r2SCAN+rVV10 predicts that PdPt2In3 in Cmmm has a calculated electronic band gap of 0.00 eV. HSE06 hybrid DFT predicts that Y2Ti3O9 in Pna2_1 has a calculated electronic band gap of 3.91 eV. HSE06 hybrid DFT gives ordered ZnTe0.5Se0.5 in R3m a calculated electronic band gap of 1.55 eV. Measurements on ZnTe0.5Se0.5 (alloy, F-43m) find a band gap of 2.3 eV. r2SCAN+D4 gives WO2(SO4) in Pc a calculated electronic band gap of 2.47 eV. HSE06 hybrid DFT gives LiAs4O6Br in C2/m a calculated electronic band gap of 4.19 eV. DD-r2SCANH with spin-orbit coupling predicts that Tl2(OH)Cl in P2_1/m has a calculated electronic band gap of 3.39 eV. r2SCAN+rVV10 gives InGeI5 in P4/n a calculated electronic band gap of 1.85 eV. r2SCAN meta-GGA gives Ti2IrH2 in I4/mmm a calculated electronic band gap of 0.00 eV. r2SCAN meta-GGA predicts that Os2PtBe in P4mm has a calculated electronic band gap of 0.00 eV. HSE06 hybrid DFT gives ScCuAsI in P-3m1 a calculated electronic band gap of 1.34 eV. HSE06 hybrid DFT predicts that Pb2CdO2Cl2 in C2/m has a calculated electronic band gap of 3.35 eV. DD-r2SCANH with spin-orbit coupling predicts that Ba3SnS4 in R3m has a calculated electronic band gap of 2.56 eV. HSE06 hybrid DFT predicts that NaZnNb3O9 in Cc has a calculated electronic band gap of 3.22 eV. HSE06 hybrid DFT predicts that xenotime-type lutetium arsenate has a calculated electronic band gap of 5.98 eV. r2SCAN+rVV10 gives BaCu2Ga in P63/mmc a calculated electronic band gap of 0.00 eV. HSE06 hybrid DFT gives Na4SbH in Cmc2_1 a calculated electronic band gap of 1.66 eV. HSE06 hybrid DFT predicts that Rb2PdI2Br4 in I4/mmm has a calculated electronic band gap of 1.05 eV. DD-r2SCANH with spin-orbit coupling predicts that ScGaO3 in R3m has a calculated electronic band gap of 5.88 eV. r2SCAN meta-GGA gives CsRbAsP2 in Fmmm a calculated electronic band gap of 0.80 eV. HSE06 hybrid DFT gives 1T-platinum disulfide in P-3m1 a calculated electronic band gap of 1.35 eV. In the lab, it shows a band gap of 0.95 eV (layer-type structure). HSE06 hybrid DFT gives CuBeP in P6_3mc a calculated electronic band gap of 0.00 eV. DD-r2SCANH with spin-orbit coupling gives KBa4Sb3O in I4/mcm a calculated electronic band gap of 1.93 eV. r2SCAN meta-GGA predicts that SrCoO2 in Fmmm has a calculated electronic band gap of 0.44 eV. PBE0 gives sodium hexafluorohafnate in P-31m a calculated electronic band gap of 10.39 eV. r2SCAN+rVV10 gives Sr2HgO2I2 in C2/m a calculated electronic band gap of 3.23 eV. HSE06 hybrid DFT gives KMgCl3 in P4/mbm a calculated electronic band gap of 6.01 eV. HSE06 hybrid DFT predicts that K2HfO3 in P6_3/mcm has a calculated electronic band gap of 4.53 eV. HSE06 hybrid DFT predicts that NbS2ICl in P-1 has a calculated electronic band gap of 2.31 eV. HSE06 hybrid DFT predicts that MgF2 in I41/amd has a calculated electronic band gap of 9.45 eV. Measurements on MgF2 (P42/mnm) find a band gap of 12.2 eV. HSE06 with spin-orbit coupling predicts that Zn5Se4I2 in P-4m2 has a calculated electronic band gap of 2.39 eV. r2SCAN+rVV10 predicts that CsAcGeTe4 in P2_1 has a calculated electronic band gap of 0.99 eV. G0W0 with spin-orbit coupling predicts that TlReO4 in I41/a has a calculated electronic band gap of 4.98 eV.